DFT (PBEsol) predicts that the (11-20) surface plane of rhombohedral Y4C2Te in R-3m (d_slab = 3.7 Å) has a specific surface energy of 0.90 J m-2.
MEAM (force field) gives the (11-20) surface of Pt3Ni in R-3m (4.1 Å film) a specific surface energy of 2.00 J m-2.
HSE06 hybrid DFT predicts that the (0 1 0) surface plane of orthorhombic ordered CsCuS0.5Se0.5 in Amm2 (d_slab = 10.7 Å) has a mean nearest-neighbour (NN) spacing of 2.586 Å, a film thickness (nucleus to nucleus) of 8.747 Å and a minimum nearest-neighbour distance of 2.154 Å.
r2SCAN meta-GGA predicts that trigonal BiBa3AsS8 in P3m1 (remark: doubtful: the cell and its end members may not have kept one structure) has a mixing enthalpy with respect to P-3m1 Ba3As2S8 and P-3m1 Ba3Bi2S8 of 10.67 meV per atom.
HSE06 hybrid DFT predicts that a neutral Ag-on-Ir antisite (14-fold site) in Sc4Ir3Ag in R-3m (32-atom cell) has an average DOS within approximately ±0.4 eV of the Fermi level of 0.402 states/eV per atom.
TM predicts that a neutral missing Te atom (v(Te)) (site 2 of 3) in monoclinic ordered W0.75Mo0.25S1.25Te0.75 in Pm (supercell size: 24 atoms, reference: pure elements) (remark: doubtful: it includes the strain energy of another functional's geometry) has a defect formation enthalpy ΔHf of 2.45 eV.
GAM predicts that an Ir atom occupying a Pd lattice site (Ir(Pd)) in L12 SnPd3 (sublattice concentration 1/24) has an energy of substitution of 1.18 eV.
PET-OMat-S (machine-learned potential) predicts that the (1 1 0) surface plane of tetragonal Zn4PtY5 in P4/mmm (d_slab = 10.0 Å) has a specific surface energy of 0.92 J m-2.
HSE06 hybrid DFT predicts that rhombohedral CuAg3F8 in R-3m has a calculated largest energy gap near the Fermi level of 2.723 eV and a maximum spin magnetic moment on a single atom of 1.167 μ_B.
AM05 gives a neutral missing Na atom (v(Na)) (11-fold site) in trigonal BiNa2Cs in P-3m1 (supercell size: 32 atoms, reference: pure elements) (remark: doubtful: it includes the strain energy of another functional's geometry) a defect formation enthalpy ΔHf of 1.30 eV.
HSE06 hybrid DFT predicts that a Pt atom occupying a Ta lattice site (Pt(Ta)) in wolframite-type TaInO4 (doped with 12.5% platinum) has a cell length a of 4.820 Å, a length of lattice vector b of 5.784 Å, a lattice parameter c of 5.185 Å, an average distance from the dopant site to its 6 nearest neighbors of 1.972 Å and a relative change in volume per atom of -0.201 %.
SevenNet-l3i5 (machine-learned potential) predicts that orthorhombic CsHO in Pnma has a volume of 20.8 A^3/atom.
r2SCAN meta-GGA gives a (100) surface slab of Al8W3 (film thickness ca. 13 Å, Miller indices {320} in the underlying tetragonal lattice, Cu substitution at the outermost Al positions) a work function of 4.35 eV.
optB88-vdW predicts that the (11-20) surface plane of trigonal Pb3Se2Te in P-3m1 (d_slab = 8.8 Å) has a calculated band-gap energy of 1.08 eV.
HSE06 hybrid DFT gives a Br atom occupying a Se lattice site (Br(Se)) in cubic ordered Mg0.25Hg0.75Se in P-43m (sublattice concentration 1/16) (remark: doubtful: it includes the strain energy of another functional's geometry) an energy of substitution of 0.27 eV.
HSE12 gives Pb substituting for Mg in Mg2C3 in C2/m (4.17% Pb) a calculated largest energy gap near the Fermi level of 2.385 eV and a calculated electronic gap between occupied and empty levels of 2.385 eV.
r2SCAN meta-GGA gives PtAuCu6 in P4/mmm a cell length a of 3.708 Å and a lattice parameter c of 7.414 Å.
DFT (PBEsol) gives a neutral missing O atom (v(O)) (site 1 of 6) in monoclinic Zn2CdO3 in Pm (supercell size: 24 atoms, reference: pure elements) a defect formation enthalpy ΔHf of 2.66 eV.
HSE06 hybrid DFT predicts that an As atom occupying a N lattice site (As(N)) in delta-WN in P-6m2 (sublattice concentration 1/18) (remark: doubtful: the cells may differ in a second way, such as a distortion that only some of them made, so their differences needn't come from the stated change) has an average DOS within approximately ±0.4 eV of the Fermi level of 0.342 states/eV per atom.
r2SCAN+rVV10 gives a two-dimensional structure of rhombohedral Mn3CrTe8 in R-3m (2-layer stack) an average DOS within approximately ±0.2 eV of the Fermi level of 0.321 states/eV per atom, a spin polarization near the Fermi level of 62.43 % and a maximum spin magnetic moment on a single atom of 3.557 μ_B.
DFT (PBEsol) predicts that KICl2 in P63/mmc has a formation energy from the elements of -1.20 eV atom⁻¹.
PET-OMAD-S (machine-learned potential) gives a P atom occupying a C lattice site (P(C)) (site 1 of 2) in monoclinic Hf5C4O in C2/m (sublattice concentration 1/12) an energy of substitution of 0.98 eV.
HISS predicts that the (1 0 0) surface plane of tetragonal AlGaSrSe4 in P4/nbm (d_slab = 11.5 Å) has a calculated Eg^dir of 3.574 eV.
r2SCAN meta-GGA predicts that MgTiZn2 in Fm-3m has a volume of 15.9 A^3/atom.
DFT (PBEsol) predicts that cubic PbSn3Cu2 in Pn-3m has a volume of 22.4 A^3/atom.
PET-OMat-S (machine-learned potential) predicts that the (10-10) surface plane of hexagonal CsC8 in P6/mmm (d_slab = 12.9 Å) has a specific surface energy of 2.35 J m-2.
PBEsol+SOC predicts that a Fe atom occupying a vanadium lattice site (Fe(V)) (site 1 of 3) in trigonal Ga2V3TaC2 in P3m1 (doped with 16.7% iron) has an average DOS within approximately ±0.4 eV of the Fermi level of 0.551 states/eV per atom, a maximum spin magnetic moment on a single atom of 1.595 μ_B and a magnitude of the largest atomic orbital magnetic moment of 0.022 μ_B.
DFT (PBEsol) gives the (11-20) surface of CaZnAsH in R-3m (10.2 Å film) a CBM depth below vacuum of 3.14 eV.
WC predicts that the (1 0 0) surface plane of tetragonal NiLaBN in P4/nmm (d_slab = 5.6 Å) (remark: doubtful: it includes the strain energy of another functional's geometry) has a specific surface energy of 1.94 J m-2.
HSE06+D3(BJ) gives NbW3S7Te in P3m1 an average DOS within approximately ±0.4 eV of the Fermi level of 0.173 states/eV per atom.
HSE06 hybrid DFT predicts that the (1 0 0) surface plane of orthorhombic KRb2OCl in Cmcm (d_slab = 4.1 Å) has a CBM depth below vacuum of 0.79 eV.
DFT-LDA predicts that a two-dimensional structure of rhombohedral ZrSeHI in R3m (1-layer) has a calculated Eg^dir of 1.711 eV.